Crystal	System	Method	Summed spin population Σρ(F) [electrons]	Summed spin population Σρ(O) [electrons]	Summed spin population Σρ(Sn) [electrons]	Summed spin population Σρ(Zn) [electrons]
tetragonal rutile SnO₂	complex formed by Zn replacing Sn and F replacing O (ZnSn–FO), 0 charge state, S = 1/2, symmetry close to Cs	r2SCAN on HSE06 geometries	0.00	1.02	-0.02	0.00